Simulation summary

Formula; Symmetry; Case; Method; Remark; Result; lab value
HfZrPb2O6; P4mm; +0.5% isotropic strain within the (001) plane; PBE; -; "lattice parameter a 4.176 Å; lattice parameter c 8.490 Å; crystal density 8.749 g/cm³; mean nearest-neighbour distance 2.158 Å; minimum distance from O to its nearest neighbors 1.982 Å; maximum distance from O to its first-shell neighbors 2.230 Å"; -
cristobalite-type BPO4; I-4; -0.5% uniaxial strain along [100]; r2SCAN; doubtful; harmonic mean of the directional hole effective masses 3.667 m0; -
Al3GaN4; Cm; ordered Cm structure with 46% unlike-atom pairs; PET-MAD-S 1.6 (machine-learned potential); -; average volume per atom 10.7 A^3/atom; -
FeTiPb2O6; P4/mmm; -; PBE; -; "near-Fermi-level density of states (DOS, window half-width ≈ 0.2 eV) 0.182 states/eV per atom; spin polarization near the Fermi level -53.03 %; largest local magnetic moment (spin contribution) 2.696 μ_B"; -
Cd3SbAs; Cmme; pressurized to 1.5 GPa; PET-MAD-S 1.6 (machine-learned potential); -; average volume per atom 27.0 A^3/atom; -
AlIn3AsSb3; Pmm2; -; PET-OMAD-S (machine-learned potential); without LO-TO splitting; top zone-centre optical mode 310 cm-1; -
PbTiO3; Amm2; -; PBE; -; "crystal density 7.753 g/cm³; mean nearest-neighbour distance 1.985 Å; lattice parameter a 3.908 Å; unit-cell edge length b 5.687 Å; lattice parameter c 5.840 Å; ⟨d⟩ from the Ti site to its 6 NNs 2.027 Å"; PbTiO3 (P4mm): density = 7.94 g/cm³
beta-chromium phosphate; -; (001) in-plane biaxial strain of +3%, no out-of-plane cell relaxation; r2SCAN; not the ground state; conduction-band effective mass 1.41 m0; -
Hg6S3Te2Se; P31m; -; Stillinger-Weber (force field); -; average volume per atom 28.2 A^3/atom; -
ErTi2Fe3Ge3; Ima2; -; PBE; -; enthalpy of formation -0.49 eV per atom; -
LiScF4; R-3m; -; SevenNet-0 (machine-learned potential); -; "second-order elastic constant C44 34.74 GPa; Voigt-Reuss-Hill Poisson ratio ν_VRH 0.312; aggregate compressional wave velocity VP 5.474 km/s; vt (polycrystal) 2.860 km/s; elastic Debye temperature θD 422.6 K"; -
NiPdRu2Si4; Pm; -; PBEsol; -; "crystal density 7.521 g/cm³; mean nearest-neighbour distance 2.375 Å; lattice parameter a 5.592 Å; unit-cell edge length b 3.046 Å; lattice parameter c 6.216 Å; lattice parameter β (conventional cell) 90.51 degrees"; -
W3ZrC4; R-3m; in the unit cell of ZrNb3C4; PBEsol; -; near-Fermi-level density of states (DOS, window half-width ≈ 0.2 eV) 0.452 states/eV per atom; -
Zn2NiPd; Pmmm; -; PBE; without LO-TO splitting; top zone-centre optical mode 220 cm-1; -
AlB3N4; Imm2; pressurized to 2 GPa; PBE+D3(BJ); -; average volume per atom 9.4 A^3/atom; -
SnGaLu; Imma; -; PBE; -; average volume per atom 23.3 A^3/atom; -